Formula; System; Theory; Remark; Result
an isolated pair of neutral Sc and Kr atoms; lowest electronic state found, classical scattering by the repulsive part of the potential, by centre-of-mass energy; scalar-relativistic ωB97M-V; not checked against measurements; "momentum-transfer cross section (at 100 eV) 4.36 Å²; momentum-transfer cross section (at 300 eV) 2.53 Å²; momentum-transfer cross section (at 1000 eV) 1.23 Å²; momentum-transfer cross section (at 3000 eV) 0.597 Å²"
two-atom system of uncharged Te and Pb in free space; lowest electronic state found, classical scattering by the repulsive part of the potential, by centre-of-mass energy; scalar-relativistic LDA; not checked against measurements; "momentum-transfer cross section (at 100 eV) 5.99 Å²; momentum-transfer cross section (at 300 eV) 3.98 Å²; momentum-transfer cross section (at 1000 eV) 2.34 Å²; momentum-transfer cross section (at 3000 eV) 1.30 Å²"
two-atom system of uncharged V and Se in free space; lowest electronic state found, classical scattering by the repulsive part of the potential, by centre-of-mass energy; scalar-relativistic MP2; "not checked against measurements; less sure, as one determinant describes the pair poorly"; "momentum-transfer cross section (at 100 eV) 3.82 Å²; momentum-transfer cross section (at 300 eV) 2.34 Å²; momentum-transfer cross section (at 1000 eV) 1.19 Å²"
an isolated pair of neutral He and Ru atoms; lowest electronic state found, classical scattering by the repulsive part of the potential, by centre-of-mass energy; scalar-relativistic Hartree-Fock; not checked against measurements; "momentum-transfer cross section (at 100 eV) 1.55 Å²; momentum-transfer cross section (at 300 eV) 0.799 Å²; momentum-transfer cross section (at 1000 eV) 0.332 Å²; momentum-transfer cross section (at 3000 eV) 0.117 Å²"
two-atom system of uncharged Pd and Re in free space; lowest electronic state found, classical scattering by the repulsive part of the potential, by centre-of-mass energy; scalar-relativistic CCSD(T); "not checked against measurements; less sure, as one determinant describes the pair poorly"; momentum-transfer cross section (at 100 eV) 4.97 Å²
two-atom system of uncharged Kr and Xe in free space; lowest electronic state found, classical scattering by the repulsive part of the potential, by centre-of-mass energy; scalar-relativistic Hartree-Fock; the same calculation in r2SCAN missed its lab check on noble gases' repulsion below 80 eV; "momentum-transfer cross section (at 100 eV) 6.17 Å²; momentum-transfer cross section (at 300 eV) 3.57 Å²; momentum-transfer cross section (at 1000 eV) 1.88 Å²; momentum-transfer cross section (at 3000 eV) 0.977 Å²"
two-atom system of uncharged Co and Br in free space; lowest electronic state found, classical scattering by the repulsive part of the potential, by centre-of-mass energy; scalar-relativistic r²SCAN; not checked against measurements; "momentum-transfer cross section (at 100 eV) 3.66 Å²; momentum-transfer cross section (at 300 eV) 2.33 Å²; momentum-transfer cross section (at 1000 eV) 1.28 Å²; momentum-transfer cross section (at 3000 eV) 0.647 Å²"
two-atom system of uncharged Fe and Ta in free space; lowest electronic state found, classical scattering by the repulsive part of the potential, by centre-of-mass energy; scalar-relativistic r²SCAN; not checked against measurements; "momentum-transfer cross section (at 100 eV) 3.78 Å²; momentum-transfer cross section (at 300 eV) 2.55 Å²; momentum-transfer cross section (at 1000 eV) 1.52 Å²; momentum-transfer cross section (at 3000 eV) 0.845 Å²"
an isolated pair of neutral S and Mo atoms; lowest electronic state found, classical scattering by the repulsive part of the potential, by centre-of-mass energy; scalar-relativistic r²SCAN; not checked against measurements; "momentum-transfer cross section (at 100 eV) 3.83 Å²; momentum-transfer cross section (at 300 eV) 2.36 Å²; momentum-transfer cross section (at 1000 eV) 1.18 Å²; momentum-transfer cross section (at 3000 eV) 0.568 Å²"
two-atom system of uncharged Ge and Sr in free space; lowest electronic state found, classical scattering by the repulsive part of the potential, by centre-of-mass energy; scalar-relativistic CCSD(T); not checked against measurements; "momentum-transfer cross section (at 100 eV) 4.45 Å²; momentum-transfer cross section (at 300 eV) 2.67 Å²; momentum-transfer cross section (at 1000 eV) 1.43 Å²; momentum-transfer cross section (at 3000 eV) 0.758 Å²"
two-atom system of uncharged Ga and W in free space; lowest electronic state found, classical scattering by the repulsive part of the potential, by centre-of-mass energy; scalar-relativistic PBE0; not checked against measurements; "momentum-transfer cross section (at 100 eV) 4.50 Å²; momentum-transfer cross section (at 300 eV) 2.88 Å²; momentum-transfer cross section (at 1000 eV) 1.64 Å²; momentum-transfer cross section (at 3000 eV) 0.924 Å²"
an isolated pair of neutral N and Se atoms; lowest electronic state found, classical scattering by the repulsive part of the potential, by centre-of-mass energy; scalar-relativistic LDA; not checked against measurements; "momentum-transfer cross section (at 100 eV) 2.42 Å²; momentum-transfer cross section (at 300 eV) 1.40 Å²; momentum-transfer cross section (at 1000 eV) 0.645 Å²; momentum-transfer cross section (at 3000 eV) 0.283 Å²"
two-atom system of uncharged O and Ge in free space; lowest electronic state found, classical scattering by the repulsive part of the potential, by centre-of-mass energy; scalar-relativistic MP2; not checked against measurements; "momentum-transfer cross section (at 100 eV) 2.40 Å²; momentum-transfer cross section (at 300 eV) 1.40 Å²; momentum-transfer cross section (at 1000 eV) 0.658 Å²; momentum-transfer cross section (at 3000 eV) 0.296 Å²"
two-atom system of uncharged Cr and Rb in free space; lowest electronic state found, classical scattering by the repulsive part of the potential, by centre-of-mass energy; scalar-relativistic LDA; not checked against measurements; "momentum-transfer cross section (at 100 eV) 3.96 Å²; momentum-transfer cross section (at 300 eV) 2.43 Å²; momentum-transfer cross section (at 1000 eV) 1.29 Å²; momentum-transfer cross section (at 3000 eV) 0.637 Å²"
two-atom system of uncharged S and Br in free space; lowest electronic state found, classical scattering by the repulsive part of the potential, by centre-of-mass energy; scalar-relativistic ωB97M-V; not checked against measurements; "momentum-transfer cross section (at 100 eV) 3.82 Å²; momentum-transfer cross section (at 300 eV) 2.23 Å²; momentum-transfer cross section (at 1000 eV) 1.08 Å²; momentum-transfer cross section (at 3000 eV) 0.512 Å²"
two-atom system of uncharged Sc and Ni in free space; lowest electronic state found, classical scattering by the repulsive part of the potential, by centre-of-mass energy; scalar-relativistic ωB97M-V; not checked against measurements; "momentum-transfer cross section (at 100 eV) 2.98 Å²; momentum-transfer cross section (at 300 eV) 1.83 Å²; momentum-transfer cross section (at 1000 eV) 1.00 Å²; momentum-transfer cross section (at 3000 eV) 0.508 Å²"
two-atom system of uncharged Sc and Sb in free space; lowest electronic state found, classical scattering by the repulsive part of the potential, by centre-of-mass energy; scalar-relativistic MP2; not checked against measurements; "momentum-transfer cross section (at 100 eV) 4.76 Å²; momentum-transfer cross section (at 300 eV) 2.84 Å²; momentum-transfer cross section (at 1000 eV) 1.45 Å²; momentum-transfer cross section (at 3000 eV) 0.730 Å²"
two-atom system of uncharged He and Y in free space; lowest electronic state found, classical scattering by the repulsive part of the potential, by centre-of-mass energy; scalar-relativistic MP2; not checked against measurements; "momentum-transfer cross section (at 100 eV) 1.68 Å²; momentum-transfer cross section (at 300 eV) 0.815 Å²; momentum-transfer cross section (at 1000 eV) 0.307 Å²; momentum-transfer cross section (at 3000 eV) 0.105 Å²"
an isolated pair of neutral N and Al atoms; lowest electronic state found, classical scattering by the repulsive part of the potential, by centre-of-mass energy; scalar-relativistic PBE0; not checked against measurements; "momentum-transfer cross section (at 100 eV) 1.84 Å²; momentum-transfer cross section (at 300 eV) 0.920 Å²; momentum-transfer cross section (at 1000 eV) 0.391 Å²; momentum-transfer cross section (at 3000 eV) 0.145 Å²"
an isolated pair of neutral Sn and Lu atoms; lowest electronic state found, classical scattering by the repulsive part of the potential, by centre-of-mass energy; scalar-relativistic PBE0; not checked against measurements; "momentum-transfer cross section (at 100 eV) 5.51 Å²; momentum-transfer cross section (at 300 eV) 3.51 Å²; momentum-transfer cross section (at 1000 eV) 2.01 Å²; momentum-transfer cross section (at 3000 eV) 1.13 Å²"
two-atom system of uncharged Ba and Lu in free space; lowest electronic state found, classical scattering by the repulsive part of the potential, by centre-of-mass energy; scalar-relativistic r²SCAN; not checked against measurements; "momentum-transfer cross section (at 100 eV) 5.80 Å²; momentum-transfer cross section (at 300 eV) 3.69 Å²; momentum-transfer cross section (at 1000 eV) 2.09 Å²; momentum-transfer cross section (at 3000 eV) 1.18 Å²"
two-atom system of uncharged Nb and Ba in free space; lowest electronic state found, classical scattering by the repulsive part of the potential, by centre-of-mass energy; scalar-relativistic Hartree-Fock; not checked against measurements; "momentum-transfer cross section (at 100 eV) 5.82 Å²; momentum-transfer cross section (at 300 eV) 3.66 Å²; momentum-transfer cross section (at 1000 eV) 1.97 Å²; momentum-transfer cross section (at 3000 eV) 1.05 Å²"
two-atom system of uncharged Na and Br in free space; lowest electronic state found, classical scattering by the repulsive part of the potential, by centre-of-mass energy; scalar-relativistic r²SCAN; not checked against measurements; "momentum-transfer cross section (at 100 eV) 3.09 Å²; momentum-transfer cross section (at 300 eV) 1.78 Å²; momentum-transfer cross section (at 1000 eV) 0.881 Å²; momentum-transfer cross section (at 3000 eV) 0.399 Å²"
an isolated pair of neutral Cu and Ag atoms; lowest electronic state found, classical scattering by the repulsive part of the potential, by centre-of-mass energy; scalar-relativistic r²SCAN; not checked against measurements; "momentum-transfer cross section (at 100 eV) 4.24 Å²; momentum-transfer cross section (at 300 eV) 2.67 Å²; momentum-transfer cross section (at 1000 eV) 1.45 Å²; momentum-transfer cross section (at 3000 eV) 0.788 Å²"